Simulation summary

ScAlGeO (space group R-3m) / LAK / electronic density of states near the Fermi level (within about 0.2 eV): 0.100 states/eV per atom
L12 Ni$_3$Mn / r2SCAN / electronic density of states near the Fermi level (within about 0.2 eV): 0.479 states/eV per atom / spin polarization P close to the Fermi level: -33.75 % / G$_{VRH}$: 97.33 GPa / E$_{VRH}$: 249.2 GPa / C$_{11}$: 261.9 GPa / C$_{12}$: 152.5 GPa